Simulation summary

| crystal | space group | method | result |
|---|---|---|---|
| Ca3RhIn3Ge2 | P-62m | r2SCAN meta-GGA | main component Vzz of the EFG tensor at In -9.06 ×10²¹ V/m²; asymmetry parameter η of the In EFG tensor 0.40; magnitude of CQ(In) 169 MHz; highest-frequency In NQR line 27.8 MHz; main component Vzz of the EFG tensor at Ge -14.7 ×10²¹ V/m²; asymmetry parameter η of the Ge EFG tensor 0.00 |
| C8H15N3S | P-1 | HSE06 hybrid DFT | theoretical band gap Eg 4.16 eV |
| monoclinic Na2Pt3O8 | C2/m | r2SCAN meta-GGA | average Bader charge of Na 0.90 e; average Bader charge of Pt 1.73 e; average Bader charge of O -0.87 e |
| triclinic Sn2Ge2O7 | P-1 | r2SCAN + SOC | r²SCAN bandgap including SOC 2.38 eV |